Simulation summary

| Crystal | Space group | Case | Functional | Remark | Result |
|---|---|---|---|---|---|
| N on O's site near the interface of amorphous Al2O3 on amorphous InGaZn4O7 | - | 0.0 Å into the amorphous Al2O3 from interface 1, at a site bonded to 2 Al + 2 Zn, Fermi level at the VBM of amorphous InGaZn4O7, against N2 molecules and O2 molecules | DFT-r2SCAN | one site in one model; a lower electronic state wasn't relaxed; includes a wider rearrangement of the stack; not checked against measurements | ΔH_f (q = +3) 3.83 eV |
| A-type La2O3 | - | substitutional vanadium impurity at the La site, spin-polarized, total moment 3 μB at charge state -1 and 4 μB at charge state -2, not the lowest-energy structure but a metastable one at charge state -1 | DFT-HSE06 | it has rearranged away from the named sites; such values missed their lab check | lattice relaxation energy in charge state -1, starting from the relaxed structure of charge state -2 1.19 eV; Huang–Rhys factor for lattice relaxation after the charge-state change -2 → -1, evaluated in charge state -1 36; effective vibrational quantum ħΩ at charge -1 along the generalized coordinate Q between charge states -1 and -2 29 meV; lattice relaxation energy in charge state -2, starting from the relaxed structure of charge state -1 1.07 eV; Huang–Rhys factor for lattice relaxation after the charge-state change -1 → -2, evaluated in charge state -2 31; effective vibrational quantum ħΩ at charge -2 along the generalized coordinate Q between charge states -1 and -2 29 meV |
| alpha-quartz SiO2 | P3221 | Ga on Si's site next to interstitial Li, charge -1, spin 1/2, about C1 symmetry, nucleus: Li with 4 O at 1.80 to 2.05 Å and 1 Si at 2.63 Å, part of the defect, 2.74 Å from the atom with the most spin | DD-PBE0 on HSE06 geometries | this charge is never the stable one | ⁷Li isotropic hyperfine coupling constant 1.18 MHz; ⁷Li dipolar hyperfine coupling T (A∥ = a_iso + 2T) 0.93 MHz; quadrupole coupling constant χ(⁷Li) -0.22 MHz; Voronoi spin population of the atom 0.004 electrons |
| the gas-phase dissociative electron attachment e⁻ + SbH2(OtBu) → SbH2⁻ + OtBu | - | - | B2GP-PLYP-D3(BJ)//ωB97X-D3(BJ) | not checked against measurements | 0 K thermochemical threshold energy 1.55 eV |
| amorphous In-Zn oxide (In:Zn = 5:1) | - | Zn atom (bonded to 4 O; 3.56 Å from the defect) at an O vacancy holding one H (charge +1; as H on metal; the missing O was bonded to 4 In; nearest metals In at 2.0 Å, In at 2.4 Å, In at 2.4 Å, In at 2.9 Å and In at 3.4 Å) | DFT-r2SCAN | such values missed their lab check; a learned potential made the glass | C_Q (e²qQ/h) of ⁶⁷Zn 11.8 MHz; asymmetry parameter η of the electric field gradient tensor 0.48 |
| (110)-oriented silicon with hydrogen surface termination outside the reaction site | - | band of the Ge-P stretch of PH2 bonded to Ge (one mode per cell) at the reacting site after the step PH3(g) → PH2* + H* (at two bonded surface atoms (bare Ge and bare Ge)), cell covering 1.3 square nanometres | r²SCAN+rVV10 | the product may have lower forms | harmonic vibrational wavenumber ν̃ 337 cm-1; harmonic wavenumber with deuterium substituted for hydrogen 330 cm-1 |
| Co-doped layered hexagonal ZnO (8.33% of cation sites, layers held flat) | - | no applied stress, one SQS realization with cell contents Zn44Co4O48 | r²SCAN+rVV10 | - | V/N_cation 22.38 Å³; c/a axial ratio 1.299; net spin magnetic moment of the simulation cell, parallel initial spins 12 μB |
| ZnO | - | Cu-Li pair (Cu_Zn–Li_Zn), charge 0, spin 1, about Cs symmetry, nucleus: Zn with 4 O at 1.96 to 2.01 Å, 3.3 Å from the atom with the most spin, mean of 2 alike | DFT-HSE06 | the isotropic part lacks core polarization | smallest-magnitude principal value of the ⁶⁷Zn hyperfine tensor -2.54 MHz; ⁶⁷Zn HFC tensor eigenvalue of intermediate magnitude -2.78 MHz; zinc-67 hyperfine interaction along the principal axis of strongest coupling -3.41 MHz |
| bare (0001)-oriented ruthenium surface | - | C atom (bonded to 2 H and 2 C, and to Ru of the surface) of intact adsorbed CpH, surface concentration Γ = 0.99 nm⁻² | r²SCAN ΔSCF on r²SCAN+rVV10 geometries | not checked against measurements | core-level C 1s binding-energy shift (relative to C bonded to 2 H and 2 C in gaseous CpH, after adding the adsorbate-free surface's work function) -1.11 eV; initial-state part of the C 1s shift (relative to C bonded to 2 H and 2 C in gaseous CpH, after adding the adsorbate-free surface's work function) 1.90 eV; final-state (screening) part of the C 1s shift (relative to C bonded to 2 H and 2 C in gaseous CpH, after adding the adsorbate-free surface's work function) -3.01 eV |
| aqueous cleavage of the Sn-O bond of Sn(OH)3-OIn(OH)2(H2O) (a cluster model of an oxide of In, Ga, Zn or Sn, such as IGZO or ITO) by oxalic acid | - | microsolvated by 3 extra waters, 1 mol/L etchant, metal binds the entering ligand first | ωB97M-V/C-PCM//B3LYP-D4 | this method missed its lab check; the metal has fewer neighbors than in many solids, so may react far more easily than its film; the metal may hold too few waters; ωB97M-V's barriers on metals are below measured ones; forms with a further bridge, which can be much lower, were left out | activation free energy at 25 °C (largest rise from the reactants or any earlier minimum) 61.1 kJ/mol; common logarithm of the transition-state theory (TST) rate per bond per second in 1 molar etchant at 25 °C 2.1 |
| surface step Al(CH3)3(ads) → Al(CH3)2(ads) + CH3(ads) on Al/Ir-terminated IrAl(110) with a preadsorbed F coverage of 9.8 nm⁻² | - | 1.02 nm² of surface per periodic cell | harmonic transition-state theory on optB88-vdW//rev-vdW-DF2 | the same calculation in rev-vdW-DF2 missed its lab check on clean surfaces' barriers; the layer has a lower arrangement that the search missed; the surface itself rearranges; the layer rearranges into a higher form than its reference, and a lower one may exist; the search may have missed a lower arrangement of the layer; may include a further rebuilding of the surface; an earlier saddle may be higher | log10 of the probability of reaction per impinging gas molecule at 300 °C, provided the layer does not block it 0.0 |
| the aqueous cleavage of the Si-O bond of Si(C(CH3)3)(CH3)2-OSiH3 (a cluster model of a silylated oxide or low-k film) by water | - | 3 further explicit waters, in pure water, direct path with no adduct | ωB97M-V/SMD//B3LYP-D4 | this method missed its lab check | activation free energy at 25 °C (largest rise from the reactants or any earlier minimum) 159.5 kJ/mol; log10 of the pseudo-first-order Eyring rate constant per bond in s⁻¹ at 25 °C in pure water -15.2 |
| amorphous In-Ga-Zn-O (In:Ga:Zn = 1:4:1) | - | O atom (bonded to 1 In and 2 Ga; 3.50 Å from the defect) at interstitial H (charge -1; as a hydroxyl; nearest metals Ga at 2.4 Å, Ga at 2.5 Å, In at 2.5 Å, Ga at 3.3 Å and Ga at 3.5 Å) | HSE06 on r²SCAN geometries | such values missed their lab check; a learned potential made the glass; the structure isn't a minimum in HSE06; metals trap two of the electrons, and in HSE06 such forms are almost never as stable as charge +1; includes a lasting rearrangement of the glass | ¹⁷O QCC (C_Q) 5.78 MHz |
| ScAl | Pm-3m | vacancy-assisted Co migration, substitutional on the Sc site, paired with V_Sc | PBEsol on r²SCAN geometries | - | μ(Co) at the transition state 0.17 μB |
| interstitial oxygen close to the interface of SiO2 with the (11-20) face of 4H-SiC | - | interface 2, site 7.4 Å inside 4H-SiC, bonding (1C, 2Si) at +2 and 4Si at -2 | DFT-HSE06 | one site in one model; its depth differs with its charge; this method missed its lab check | (0/-2) charge transition level above the VBM of 4H-SiC 2.57 eV; 0/-2 ionization level below the CBM of 4H-SiC 0.57 eV; (0/-2) charge transition level above the a-SiO2 VBM 4.70 eV; depth of the (0/-2) defect level below the conduction band edge of amorphous SiO2 2.77 eV |
| gaseous CoCp(CO)(py) | - | name: carbonyl(cyclopentadienyl)(pyridine)cobalt | binary-encounter-Bethe (BEB) theory on Hartree-Fock orbitals with an ωB97M-V threshold | not checked against measurements; a ground state's spin is unsure | total ionisation cross section σ_ion for 50 eV electrons 25.6 Å²; total ionisation cross section σ_ion for 70 eV electrons 27.6 Å²; total ionisation cross section σ_ion for 100 eV electrons 27.5 Å²; total ionisation cross section σ_ion for 200 eV electrons 22.6 Å²; total ionisation cross section σ_ion for 500 eV electrons 13.8 Å²; total ionisation cross section σ_ion for 1000 eV electrons 8.50 Å² |
| amorphous In-Ga-Zn-O (In:Ga:Zn = 1:2:1) | - | H atom (neighbours In at 1.70 Å (which has 5 O); nearest O at 2.17 and 2.64 Å) at interstitial H (charge -1; as H on metal; nearest metals In at 1.7 Å, Ga at 2.5 Å, Ga at 3.1 Å, Ga at 3.1 Å and In at 3.2 Å) | LAK on r²SCAN geometries | such values missed their lab check, which had only other elements; a learned potential made the glass; usually not the lowest form at this charge | nuclear quadrupole coupling constant C_Q of ²H 0.069 MHz; asymmetry parameter η of the electric field gradient tensor 0.09 |
| SiH2I2 adsorbed on Si-terminated MnP-type RhSi(011) (axes b < a < c) precovered with 4.4 CH2CHCH2 per nm² | - | 1.58 nm² cell | rev-vdW-DF2 | this method missed its lab check on clean surfaces; an adsorbed state may be short-lived; it may split as it lands; it binds differently on the clean surface | weakening of adsorption relative to the clean surface (positive if weaker) 0.29 eV |
| a-In-Ga-O (cation ratio In:Ga = 3:1) | - | In atom (bonded to 6 O; 2.20 Å from the defect) at an O vacancy (charge +2; the missing O was bonded to 3 In and 1 Ga; nearest metals In at 2.1 Å, In at 2.2 Å, In at 2.6 Å, Ga at 2.6 Å and In at 3.6 Å) | HSE06 on r²SCAN geometries | such values missed their lab check, which had only other elements; a learned potential made the glass | ¹¹⁵In quadrupolar coupling constant C_Q 161 MHz |
| Si2Cl6* → SiCl2SiCl3* + Cl* on Co-precovered Co/Si-terminated CoSi(100) (20.5 Co/nm²) | - | 1.17 nm² of surface per periodic cell | rev-vdW-DF2 | this method missed its lab check on clean surfaces' barriers; further bonds break past the saddle | E_TS relative to the gas-phase reactant -0.81 eV |
| an extra B atom in amorphous TiN | - | mean over cells, no tunneling | RPBE + harmonic transition-state theory on rescaled r²SCAN geometries and vibrations | not checked against measurements; the glass itself settled at a site, which makes this unsure; a most stable site has a host atom moved to another place, and a lower one may have been missed; an unconverged hop may be higher; for H in metallic glasses such barriers are mostly above the measured ones; a learned potential made the glass; may be off by several orders of magnitude | log₁₀(D/m² s⁻¹) at 25 °C -46.0; log₁₀(D/m² s⁻¹) at 100 °C -38.1; log₁₀(D/m² s⁻¹) at 400 °C -24.2 |
| clean (110)-oriented InAs surface | - | reaction NH3(g) → NH2* + H* (dissociative adsorption; NH2 goes to the In atom and H to the As atom) at two bonded surface atoms (bare In and bare As), cell cross-section 1.57 nm² parallel to the surface | transition-state theory on r²SCAN+rVV10 | this method missed its lab check on barriers | base-10 logarithm of the per-site rate (s⁻¹, per free site) of barrier crossing from the gas at 1 Torr and 400 °C -3.7; base-10 logarithm of the per-site rate (s⁻¹, per free site) of barrier crossing from the gas at 1 Torr and 550 °C -2.4; base-10 logarithm of the per-site rate (s⁻¹, per free site) of barrier crossing from the gas at 1 Torr and 700 °C -1.5; log k (base 10, s⁻¹) referenced to the adsorbed state, T = 400 °C -1.5; log k (base 10, s⁻¹) referenced to the adsorbed state, T = 550 °C 1.2; log k (base 10, s⁻¹) referenced to the adsorbed state, T = 700 °C 3.1 |
| Ge | Fd-3m | Cu on an interstitial site at the Shockley partial with a 90° angle between Burgers vector and dislocation line, Burgers vector 1/6⟨112⟩, line along ⟨110⟩, glide plane (111), core structure: glide set, with the single-period reconstruction, one defect per 16.1 Å of line | HSE06 on r²SCAN geometries | the same calculation in r2SCAN missed its lab check in Si; the clean core has a lower form, which was corrected for; an electronic state is unsure | segregation energy to the dislocation with E_F at VBM + 0.04 eV, sign chosen so that positive means attraction 0.49 eV; segregation energy to the dislocation with E_F at VBM + 0.61 eV, sign chosen so that positive means attraction 1.11 eV |
| a-Ga-Zn-O (cation ratio Ga:Zn = 5:1) | - | O atom (bonded to 3 Ga at 1.82 to 1.93 Å), quenched, defect-free, sample ID 7 | DFT-r2SCAN | such values missed their lab check; a learned potential made the glass | ¹⁷O QCC (C_Q) 6.38 MHz; asymmetry parameter η of the electric field gradient tensor 0.14 |